BaPtSb [P63/mmc] / r2SCAN+rVV10, for the best-conducting or the mean polarisation (remark: above a zero of ε1 at 0.96 eV that is too damped to count) / lowest plasmon energy (best-conducting or mean polarization) 2.92 eV
TlTh₂Te₆ [#71] / r2SCAN+rVV10, for the best-conducting or the mean polarisation (remark: above a zero of ε1 at 1.98 eV that is too damped to count) / lowest plasmon energy (best-conducting or mean polarization) 14.02 eV